Computed values

Compound; Space group; System; Functional; Formation enthalpy [eV atom⁻¹]; measured
ZnTaN2; P3m1; -; DFT (r2SCAN); -0.64; -
MoAu3P2; Pm; -; r2SCAN+rVV10; -0.24; -
MgTi3O6; R-3; -; r2SCAN+U; -3.12; -
BaCoInO4; I4/mcm; -; r2SCAN+U; -1.84; -
ScMoO4F; P4/nmm; -; hybrid DFT (HSE06); -2.83; -
Ir; -; -; DFT (r2SCAN); 0.00; -
CuWF8; P-1; -; r2SCAN+rVV10; -2.53; -
LaMnCo8Si4; I4/mcm; -; DFT (r2SCAN); -0.38; -
La2Fe3CoGe4; C222; -; DFT (PBEsol); -0.54; -
CrRh3O6; R3; -; r2SCAN+U; -1.31; -
TeO; P21; -; r2SCAN+rVV10; -0.80; -
SrFe4V2O12; R-3; -; r2SCAN+U; -2.08; -
Mg2Ta2O5; P-1; -; DFT (r2SCAN); -2.72; -
Nb2Fe3Ru; P63/mmc; -; DFT (r2SCAN); -0.08; -
SrCoSb2S5; P-1; -; DFT (r2SCAN); -0.77; -
AuCAs; Pm; -; r2SCAN+rVV10; 0.04; -
Bi2Zn2Mn3In4Te7Se; Pmm2; -; r2SCAN+rVV10; -0.39; -
AsS; C2/m; -; r2SCAN+rVV10; -0.10; As4S4 (P21/c): formation enthalpy = -138.1 kJ/mol, or -0.1789 eV/atom (298 K)
CaSn(CO3)2; P21/c; -; DFT (r2SCAN); -1.87; -
Ru2VO5; P2/c; -; r2SCAN+U; -1.56; -
CuMoTe2S6; Pm; -; r2SCAN+rVV10; -0.28; -
Ag2ZnPtO4; P2/c; spin-restricted; DFT (r2SCAN); -0.78; -
Cr2InAs3; Pmm2; -; r2SCAN+rVV10; -0.29; -
Ga3Br5; P4/mmm; -; r2SCAN+rVV10; -0.56; -
Ta2PtSn3; P-3m1; -; DFT (r2SCAN); -0.19; -
Pd2VGe; P63/mmc; -; DFT (r2SCAN); -0.24; -
GaTaO2; Cmmm; spin-restricted; DFT (r2SCAN); -2.05; -
Sr3Y2Si3; Pc; -; DFT (r2SCAN); -0.59; -
La3Fe4Sn13; Pm-3n; -; DFT (r2SCAN); -0.21; -
LuNbGe; Pnma; -; DFT (r2SCAN); -0.63; -
GeIrO3; R-3; -; DFT (r2SCAN); -0.88; -
NiIr3Sb12; R-3; -; DFT (r2SCAN); -0.31; -